Computed values

1. tricobalt tellurate (Co3TeO6) [P-1]: PBE+U formation energy from the elements -1.42 eV/atom